Computed values

rev-vdW-DF2//r2SCAN+rVV10 predicts that the reaction O-H* + Al(OMe)3 → O-Al(OMe)2* + MeOH (first ligand exchange) on hydroxylated Al₂O₃(0001) of the α phase, with 15.3 bridging OH groups per nm² (slab area 1.37 nm² per cell) (remark: r2SCAN+rVV10 missed its lab check on barriers; the path ends above the lowest product, and the step's own rise may be far lower) has an overall E_a (max. rise from any state to a later state, incl. desorption) of 1.12 eV. rev-vdW-DF2//r2SCAN+rVV10 predicts that the reaction Si-H* + NiCp2 → Si-Ni(C5H5)* + CpH (ligand exchange on a hydrogen-ended surface) on Si(100)-(2×1), with one H on each dimer atom (1.18 nm² cell) (remark: not checked against measurements; a spin crossing wasn't calculated; includes a rearrangement after desorption; its electronic state is in doubt) has an effective energy barrier including the desorption step (largest climb from any state to any later state) of 0.72 eV. BEEF-vdW on rescaled rev-vdW-DF2 geometries predicts that near-surface C out-diffusion in Mo(100) (1.3 carbon atoms per square nanometer, reaching the best surface site from the best buried site no deeper than 2.15 Å) (remark: the same calculation in rev-vdW-DF2 missed its lab check) has an energy barrier for the entire pathway, neglecting zero-point vibrational energy of 2.12 eV. r2SCAN+rVV10 predicts that the ligand transfer F* + Sn(acac)2 → acac* + SnF(acac), which hands acac to the added Zn atom (originally bonded to 5 F) on ZnF₂(110) + 1 ZnF₂ unit (1.65 nm^2 surface supercell) (remark: this method missed its lab check on barriers; a higher saddle may lie on the way; a lower path may exist; a more strongly bound state lies off this path; the saddle covers only a later part of the step) has an overall activation barrier including product desorption (maximum energy increase from any state to a subsequent one) of 1.04 eV. RPBE on rescaled rev-vdW-DF2 geometries gives outward diffusion of B at the Mo/Si-terminated tetragonal MoSi₂(110) surface (boron at 1.9 atoms per nm², moving from its lowest energy minimum at depths of 2.15 to 4.3 Å to its lowest at depths up to 2.15 Å) (remark: not checked against measurements; a lower minimum on the inner side makes the barrier from there higher; the saddle leads to a state with a displaced host atom) an energy barrier for the entire pathway, neglecting zero-point vibrational energy of 1.13 eV. r2SCAN+rVV10 predicts that the ligand transfer F* + Ga(CH3)3 → CH3* + GaF(CH3)2, which hands CH3 to a top Sn atom (originally bonded to 6 F) on SnF4(001) (1.65 nm² cell) (remark: this method missed its lab check on barriers; a more strongly bound state lies off this path) has an overall activation barrier including product desorption (maximum energy increase from any state to a subsequent one) of 1.09 eV. ωB97M-V//r2SCAN+rVV10 gives the reaction O-La(iPrCp)2* + H2O → O-La(iPrCp)(OH)* + iPrCpH (co-reactant's ligand exchange; following O-H* + La(iPrCp)3 → O-La(iPrCp)2* + iPrCpH; the grafted La is bonded to one O and two OH of the surface) on La₂O₃ (0001) (hexagonal, hydroxylated, 10.0 OH/nm²) (periodic surface cell, 1.20 nm²) (remark: r2SCAN+rVV10 missed its lab check on barriers; the barrier may be largely the molecule's release from another site; the path ends above the lowest product, and the step's own rise may be far lower) an effective energy barrier including the desorption step (largest climb from any state to any later state) of 1.75 eV. r2SCAN+rVV10 on rescaled rev-vdW-DF2 geometries gives outward hopping of H atoms at the CoSi₂(110) surface with Co/Si termination (most weakly bound atom of a 9.9 atoms/nm² H adlayer (8 per cell), the rest remaining adsorbed, from its most stable site at a depth of 2.15–4.3 Å to its most stable subsurface site within 2.15 Å of the surface) (remark: not checked against measurements) an energy barrier for the entire pathway, neglecting zero-point vibrational energy of 0.20 eV. rev-vdW-DF2 predicts that in-diffusion of B at Ni-terminated δ-Ni₂Si(100) (axes b < a < c, 1.9 B atoms/nm², from its most stable site on the surface to that up to 2.15 Å deep) (remark: not checked against measurements) has an energy barrier for the entire pathway, neglecting zero-point vibrational energy of 0.68 eV, a ΔZPE‡ of 0.01 eV and a preexponential factor A at 300 °C of 3.9e+12 s⁻¹. r2SCAN+rVV10 gives the etch step *OH + *OH → *O + H2O(g) (H2O forming from OH and a neighbouring OH; once the site has reacted with 2 HF) on adsorbate-free m-HfO₂(1̄11) (1.31 nm^2 surface supercell) (remark: not checked against measurements; a better way to the gas may need less; a higher saddle may lie on the way; other bonds change too; the initial surface may have a lower form; the reference surface relaxed to a lower form; the saddle covers only a later part of the step) an overall activation barrier including product desorption (maximum energy increase from any state to a subsequent one) of 3.15 eV. HSE06-D3(BJ)//r2SCAN+rVV10 predicts that the reaction GaCl3(g) + NH2* → NH(GaCl2)* + HCl(g) (exchange with a surface group; the two bonds swap partners) at a surface Ga atom on otherwise adsorbate-free GaN(101̄0) surface (H* on an N next to the site, 1.32 nm² cell) (remark: not checked against measurements; other bonds change too; the saddle covers only part of the step) has an effective energy barrier including the desorption step (largest climb from any state to any later state) of 3.31 eV. r2SCAN+rVV10 predicts that the etch step *Ta + *OH + HI(g) → *Ta-I + H2O(g) (HI turning OH into H2O) on amorphous Ta₂O₅ surface with a coverage of 4.7 OH/nm² (r(Ta–O) 1.86, 1.90, 1.93, 1.97, 2.16 and 2.17 Å in the initial state, 1.27 nm² cell) (remark: not checked against measurements; a better way to the gas may need less; a higher saddle may lie on the way; one patch of a glass that a learned potential made; the saddle covers only a later part of the step; the surface is metastable, as it has a lower form) has an overall E_a (max. rise from any state to a later one, incl. desorption) of 0.62 eV. BEEF-vdW on rescaled rev-vdW-DF2 geometries predicts that migration of the O atom from a deeper site toward the Si-terminated (011) surface of PtSi (b<a<c, 1.3 O/nm², from the preferred site 2.37–4.73 Å below the surface up to the preferred site no deeper than 2.37 Å) (remark: not checked against measurements) has an energy barrier for the entire pathway, neglecting zero-point vibrational energy of 0.78 eV. rev-vdW-DF2 gives outward hopping of O atoms at the TiSi(210) surface with Si/Ti termination (axes b < c < a, 1.0 O atoms/nm², from its most stable site 2.15 to 4.3 Å deep to that up to 2.15 Å deep) (remark: not checked against measurements) an energy barrier for the entire pathway, neglecting zero-point vibrational energy of 0.38 eV, a ΔZPE‡ of 0 eV and a preexponential factor A at 300 °C of 4.8e+12 s⁻¹. rev-vdW-DF2//r2SCAN+rVV10 predicts that the reaction O-Pd(acac)* + HCOOH → O-Pd(O2CH)* + Hacac (co-reactant's ligand exchange; following O-H* + Pd(acac)2 → O-Pd(acac)* + Hacac; the grafted Pd is bonded to one O and one OH of the surface) on α-cristobalite SiO₂(101) surface with 4.9 single silanol groups/nm² (slab area 1.63 nm² per cell) (remark: r2SCAN+rVV10 missed its lab check on barriers; other bonds change too) has an overall E_a (max. rise from any state to a later state, incl. desorption) of 1.89 eV. r2SCAN+rVV10 gives the reaction N-H* + Sb(NMe2)3 → N-Sb(NMe2)2* + HNMe2 (first ligand exchange) on β-Si3N4(0001) with 6.0 NH2 and 6.0 NH per nm² (1.50 nm² cell) (remark: this method missed its lab check on barriers; includes a rearrangement after desorption) an effective energy barrier including the desorption step (largest climb from any state to any later state) of 0.85 eV.